Calculated properties

According to DFT-HSE06, Ba3YRh2O9 (space group P-3m1, No. 164) has a calculated lowest direct bandgap of 0.60 eV.
According to r2SCAN+U, rock-salt SmS (explicit 4f valence electrons) has a spin contribution to the Sm magnetic moment of 5.87 Bohr magnetons.
According to DFT-r2SCAN, YHfIrO6 (space group P-31c) has a Vzz(Hf) of 12.4 ×10²¹ V/m², a modulus of the hafnium nuclear quadrupole coupling e²Qq/h of 1013 MHz and a highest nuclear quadrupole resonance frequency of hafnium of 208 MHz.
At the DFT-r2SCAN level, TaNbFe (space group Ima2) shows a Weiss temperature θW of 387 K and a minimum magnon velocity v_min of 57 km s⁻¹.
According to DFT-r2SCAN, Ca2Ti7O16 (space group R-3, No. 148) has a polaron mass for holes of 12 m₀.
At the r2SCAN+rVV10 with HSE06 band edges level, Im-3m Nb(110) on Pnnm FeSe2(101) (remark: this method failed a lab check: a barrier's change between two metals on one substrate) shows a ΦBn of 0.72 eV and a ΦBp of 0.83 eV.
At the r2SCAN+rVV10 level, Ca5Bi2As (space group Pnma, No. 62) shows a mean atomic volume of 30.0 Å^3/atom.
According to r2SCAN with HSE06 band edges, oxygen on the nitrogen site in CaMg3GeN4 (space group Cm, No. 8) (2a site at (0.73, 0, 0.33)) (remark: further charges may be stable) has a (+/−) charge transition level below the CBM of 0.12 eV.
At the r2SCAN+SOC level, Rb2KCrH6 (space group Fm-3m, No. 225) shows a MAE/V of -0.017 MJ/m³ and a magnetic anisotropy ΔE of -0.017 meV per magnetic atom.
According to DFT-r2SCAN, Ca2IrAgN (space group P4/mmm, No. 123) has a modulus of the iridium nuclear quadrupole coupling e²Qq/h of 1021 MHz and a highest nuclear quadrupole resonance frequency of iridium of 510 MHz.
According to DFT-r2SCAN, Ca3Au2Ge3 (space group Cmcm) has a Vzz(Au) of 29.6 ×10²¹ V/m², a η of the EFG at Au of 0.26, a modulus of the gold nuclear quadrupole coupling e²Qq/h of 392 MHz and a highest nuclear quadrupole resonance frequency of gold of 198 MHz.
At the r2SCAN+SOC level, TlSrMnCl5 (space group C2/c, No. 15) shows an orbital contribution to the Mn magnetic moment with spins oriented along [1 0 −0.05] of 0.005 Bohr magnetons and a Mn orbital magnetic moment (spin quantization axis along b) of 0.004 Bohr magnetons.
At the DFT-r2SCAN level, the 197Au Mössbauer parameters of Gd2Au2Sn (space group P4/mbm, No. 127) shows an Au quadrupole splitting of 1.71 mm/s, a Vzz(Au) of 14.0 ×10²¹ V/m² and a η of the EFG at Au of 1.
At the r2SCAN+U+rVV10 shifted to the HSE06 gap level, NaFe2Br8 (space group P-1) shows a RI (long-wavelength limit) of 2.09, a high-frequency relative permittivity of 4.40, an optical constant n at 589 nm of 2.05, an optical birefringence (λ → ∞) of 0.338, a birefringence (λ = 589 nm) of 0.370 and an energy at which direct absorption first reaches 1 per micrometre of 1.57 eV.
According to DFT-r2SCAN, amorphous Ti0.9Zr0.1O1.71N0.19 on SiGe (remark: a learned potential made the glass; this method failed its lab check) has a ρ (insulator) of 3.597 g cm⁻³ and a high-frequency dielectric constant of the insulator of 5.009.
At the DFT-r2SCAN level, La5Ir2Sn (space group I4/mcm) shows a Vzz(Ir) of -7.30 ×10²¹ V/m², a η of the EFG at Ir of 0.83, a modulus of the iridium nuclear quadrupole coupling e²Qq/h of 144 MHz and a highest nuclear quadrupole resonance frequency of iridium of 79.8 MHz.
According to DFT-r2SCAN, ThAu2Ge2 (space group I4/mmm, No. 139) has a Vzz(Th) of -1.66 ×10²¹ V/m², a modulus of the thorium nuclear quadrupole coupling e²Qq/h of 124 MHz, a highest nuclear quadrupole resonance frequency of thorium of 37.3 MHz, a Vzz(Au) of -12.9 ×10²¹ V/m² and a η of the EFG at Au of 0.00.
At the HSE06+SOC level, the InxAl1−xN (x = 0.0625)/InxAl1−xN (x = 0.3125) heterojunction, coherently strained to (0001)-oriented GaN (remark: this method failed a lab check: barrier for holes) shows a band offset VBM(In0.0625Al0.9375N) − VBM(In0.3125Al0.6875N) of -0.291 eV.
According to DFT-r2SCAN, La2Hf2O5S2 (space group I4/mmm, No. 139) has a polaron binding energy Ep (holes) of 159 meV.
At the r2SCAN+SOC level, IrPd2Pt (space group P4mm) shows a μ_orb of Ir (spins ∥ c) of 0.104 Bohr magnetons, a μ_orb of Pt (spins ∥ c) of 0.027 Bohr magnetons, an orbital contribution to the Ir magnetic moment with spins oriented along the a axis of 0.069 Bohr magnetons and an orbital contribution to the Pt magnetic moment with spins oriented along the a axis of 0.045 Bohr magnetons.
According to r2SCAN+SOC, VMnGa5 (space group Cmmm) has a MAE/V of 0.036 MJ/m³, a magnetic anisotropy ΔE of 0.023 meV per magnetic atom, a μ₀H_a of 0.28 T, a magnetic hardness parameter √(K/(μ₀M_s²)) of 0.65 and a theoretical maximum energy product of 21 kJ/m³.
At the DFT-r2SCAN level, LaMgPbH (space group P4/nmm, No. 129) shows a Fermi-level density of states g(EF) in the presence of SOC of 0.10 per eV per atom.
According to r2SCAN+rVV10, CuVO4 (space group Imma, No. 74) (evaluated at temperature T = 600 K) has a frequency ω at which the normalized cumulative κL reaches 50% of 127 1/cm and a frequency ω at which the normalized cumulative κL reaches 90% of 404 1/cm.
According to r2SCAN+rVV10, Ba2InGaS5 (space group Cmc21, No. 36) has a root-mean-square displacement of Ba along one axis at 0 K of 0.040 angstrom, a root-mean-square displacement of In along one axis at 0 K of 0.042 angstrom, a root-mean-square displacement of Ga along one axis at 0 K of 0.045 angstrom and a root-mean-square displacement of S along one axis at 0 K of 0.055 angstrom.